{"compound": "PdSnS₄", "space_group": "P2/m, #10", "method": "r²SCAN+rVV10", "ΔEf [eV/atom]": -0.4}
{"compound": "LaPd₄Cu₂", "space_group": "I4/mmm, #139", "method": "r2SCAN", "ε′(633 nm)": -0.34, "dielectric loss factor ε″ at 633 nm wavelength": 19}
{"compound": "Y₂Ni₃", "space_group": "Immm, #71", "method": "r2SCAN", "Y 4d PDOS per atom integrated over occupied states": 2.2, "barycentre of the filled part of the Y 4d band referenced to the Fermi energy [eV]": -2.30, "Ni 3d PDOS per atom integrated over occupied states": 8.9, "barycentre of the filled part of the Ni 3d band referenced to the Fermi energy [eV]": -1.90}
{"compound": "LaAgSnTe3", "space_group": "P21/m", "method": "r²SCAN+rVV10", "rate of change of the band gap with pressure [meV/GPa]": -118, "computed V(dE_g/dV) [eV]": 4.40, "computed volume deformation potential of the minimum direct band gap [eV]": 4.34, "bulk modulus [GPa]": 37.3}
{"compound": "La₂Th₂O₇", "space_group": "P4̄m2, #115", "method": "r2SCAN", "electron effective mass [m_0]": 0.93}
{"compound": "AgHg2GaTe4", "space_group": "I-42m", "method": "r²SCAN+rVV10 shifted to the HSE06 gap", "index of refraction at 589 nm for light polarized perpendicular to the c-axis": 3.97, "index of refraction for c-polarized light (589 nm)": 3.94}
{"compound": "K₂Cd₃F₈", "space_group": "C2/m, #12", "method": "r2SCAN", "effective electron mass in the b direction [m_0]": 0.56, "electron effective mass me* along the c direction [m_0]": 0.57, "effective electron mass along a* [m_0]": 0.74}
{"compound": "La₂(SeO₃)₃ (lanthanum(III) selenite)", "space_group": "Pnma, #62", "method": "r2SCAN", "hole effective mass along b [m_0]": 1.2, "hole eff. mass (a direction) [m_0]": 5.6, "hole effective mass along c [m_0]": 9.6}